{"formula": "ZrGe3O8", "sg": "P2/m", "xc": "DFT-PBE", "mean bond length between the Ge site and its 6 nearest neighbours [Å]": 1.936}